Computed values

Within r2SCAN, the (10-14) facet of ordered Hf$_{0.5}$Zr$_{0.5}$N (space group No. 166) is found to have a surface energy γ of 1.62 J/m2.